cubic PRuV (F4̄3m) was studied in r2SCAN, where its formation energy per atom equals -0.6 eV atom⁻¹.

cubic INbSe (F4̄3m) was studied in rev-vdW-DF2, where its formation energy per atom equals -0.8 eV atom⁻¹.

Within PBE, hexagonal Ba₅HSb₃ (P6₃/mcm) is found to have a formation energy per atom of -1.0 eV atom⁻¹.

Within PBE, hexagonal B₆Gd₂Nb (P6/mmm) is found to have a formation energy per atom of -0.6 eV atom⁻¹.

Within r²SCAN+rVV10, triclinic AsCl₄Rb (P1̄) is found to have a formation energy per atom of -1.3 eV atom⁻¹.

LaIrH6 (R-3m) was studied in r2SCAN, where its formation energy per atom equals -0.6 eV atom⁻¹.

Within r2SCAN, hexagonal AlAuHf (P6₃mc) (non-spin-polarized) is found to have a formation energy per atom of -0.6 eV atom⁻¹.

Within PBE, cubic Gd₄Ir₃ (I4̄3d) is found to have a formation energy per atom of -0.7 eV atom⁻¹.

rhombohedral Be₂CrLiO₄ (R3̄m) was studied in r²SCAN+U, where its formation energy per atom equals -2.7 eV atom⁻¹.

Li2MgSnSe4 (P2/m) was studied in r²SCAN+rVV10, where its formation energy per atom equals -1.0 eV atom⁻¹.

LiAl(PO4)(OH) (P-1) was studied in r2SCAN, where its formation energy per atom equals -2.6 eV atom⁻¹.

triclinic Co₃F₁₂Mn (P1̄) was studied in HSE06, where its formation energy per atom equals -2.4 eV atom⁻¹.

Within r²SCAN+rVV10, orthorhombic Br₆MgPd (Pnn2) is found to have a formation energy per atom of -0.8 eV atom⁻¹.

Within r2SCAN, hexagonal C₂GaTa₃ (P6₃/mmc) is found to have a formation energy per atom of -0.6 eV atom⁻¹.

Ti3Pd3Si2As (P-62m) was studied in r2SCAN, where its formation energy per atom equals -0.8 eV atom⁻¹.

Within r²SCAN0, rhombohedral Cl₆Fr₂KLa (R3̄) is found to have a formation energy per atom of -2.5 eV atom⁻¹.

tetragonal AlNb₂ (I4/mmm) (non-spin-polarized) was studied in r2SCAN, where its formation energy per atom equals -0.2 eV atom⁻¹.

In experiments on TiS2 (α, P-3m1), the formation enthalpy is -97.3 kcal/mol (298 K). Within PBE, orthorhombic TiS₂ (titanium disulfide) (Pbcn) is found to have a formation energy per atom of -1.2 eV atom⁻¹.

monoclinic BCl₅Sc₄ (C2/m) was studied in PBEsol, where its formation energy per atom equals -1.7 eV atom⁻¹.

monoclinic Ca₂CdO₆Te (P2₁/c) was studied in r2SCAN, where its formation energy per atom equals -2.2 eV atom⁻¹.

RaOs2O6 (P63/mcm) was studied in r2SCAN, where its formation energy per atom equals -1.6 eV atom⁻¹.

When Sb2S3 (amorphous) is measured, the formation enthalpy is -147 kJ/mol (298 K). cubic Sb₂S₃ (antimony trisulfide) (I4̄3d) was studied in r2SCAN, where its formation energy per atom equals -0.2 eV atom⁻¹.

Within r²SCAN+rVV10, monoclinic BaP₂S₆Sn (P2₁) is found to have a formation energy per atom of -0.9 eV atom⁻¹.

Within r2SCAN, rhombohedral As₂BaCd₂O₈ (R3̄) is found to have a formation energy per atom of -1.8 eV atom⁻¹.

When Ba(ClO4)2 (phase not stated) is measured, the formation enthalpy is -806.8 kJ/mol (298.15 K). Within r²SCAN+rVV10, Ba(ClO4)2 (Fddd) is found to have a formation energy per atom of -0.8 eV atom⁻¹.

monoclinic CdI₄V (Cm) was studied in PBEsol, where its formation energy per atom equals -0.5 eV atom⁻¹.

trigonal Cl₆KMgY (P312) was studied in r²SCANh, where its formation energy per atom equals -2.4 eV atom⁻¹.

Fe2Cl7 (P-31m) was studied in r²SCAN+rVV10, where its formation energy per atom equals -0.9 eV atom⁻¹.

Within PBE, cubic Fe₂SnZr (Fm3̄m) is found to have a formation energy per atom of -0.2 eV atom⁻¹.

MgZn3Te4 (P-4m2) was studied in r²SCAN+rVV10, where its formation energy per atom equals -0.6 eV atom⁻¹.

trigonal Br₂CaCu₂Te (P3̄m1) was studied in HSEsol, where its formation energy per atom equals -1.2 eV atom⁻¹.

Within r²SCAN+rVV10, orthorhombic MnTe₂Tl₂ (Ibam) is found to have a formation energy per atom of -0.4 eV atom⁻¹.